According to a model fitted to full electron-phonon transport (PBEsol, on bands fitted to HSE06's), cubic spinel ZnGa2O4 (carriers: electrons) has a peak directionally averaged thermoelectric power factor for electrons, predicted by a model fit to full matrix elements of 5.7 μW/(cm K²).
According to a model fitted to full electron-phonon transport (PBEsol, on bands fitted to HSE06's), BaBi2O6 in P-31m has a peak directionally averaged thermoelectric power factor for electrons, predicted by a model fit to full matrix elements of 2.1 μW/(cm K²).
According to a model fitted to full electron-phonon transport (PBEsol, on bands fitted to HSE06's, with spin-orbit coupling), GaAlTe2 in P63mc (carriers: electrons) has a peak directionally averaged thermoelectric power factor for electrons, predicted by a model fit to full matrix elements of 14 μW/(cm K²).
According to a model fitted to full electron-phonon transport (PBEsol, on bands fitted to HSE06's), HgZn2BeSe4 in I-4 (carriers: electrons) has a peak directionally averaged thermoelectric power factor for electrons, predicted by a model fit to full matrix elements of 5.6 μW/(cm K²).
According to a model fitted to full electron-phonon transport (PBEsol, on bands fitted to HSE06's), CaGa2O4 in P21/m (carriers: electrons) has a peak directionally averaged thermoelectric power factor for electrons, predicted by a model fit to full matrix elements of 3.9 μW/(cm K²).
According to a model fitted to full electron-phonon transport (PBEsol, on bands fitted to HSE06's), TlHoTe2 in R-3m has a peak directionally averaged thermoelectric power factor for electrons, predicted by a model fit to full matrix elements of 26 μW/(cm K²).
According to a model fitted to full electron-phonon transport (PBEsol, on bands fitted to HSE06's), chalcopyrite-type BeSiP2 (carriers: electrons) has a peak directionally averaged thermoelectric power factor for electrons, predicted by a model fit to full matrix elements of 58 μW/(cm K²).
According to a model fitted to full electron-phonon transport (PBEsol, on bands fitted to HSE06's), NaHoS2 in R-3m (carriers: electrons) has a peak directionally averaged thermoelectric power factor for electrons, predicted by a model fit to full matrix elements of 10 μW/(cm K²).
According to a model fitted to full electron-phonon transport (PBEsol, on bands fitted to HSE06's), Ge3SiO8 in Immm (carriers: electrons) has a peak directionally averaged thermoelectric power factor for electrons, predicted by a model fit to full matrix elements of 6.6 μW/(cm K²).
According to a model fitted to full electron-phonon transport (PBEsol, on bands fitted to HSE06's), Th3P4-type Ti3N4 in I-43d (carriers: electrons) has a peak directionally averaged thermoelectric power factor for electrons, predicted by a model fit to full matrix elements of 29 μW/(cm K²).
At the a model fitted to full electron-phonon transport (PBEsol, on bands fitted to HSE06's) level, HgZn3BeSe5 in P1 (carriers: electrons) shows a peak directionally averaged thermoelectric power factor for electrons, predicted by a model fit to full matrix elements of 5.5 μW/(cm K²).
At the a model fitted to full electron-phonon transport (PBEsol, on bands fitted to HSE06's) level, LiNbO3-type ZnGeO3 in R3c (carriers: electrons) shows a peak directionally averaged thermoelectric power factor for electrons, predicted by a model fit to full matrix elements of 4.2 μW/(cm K²).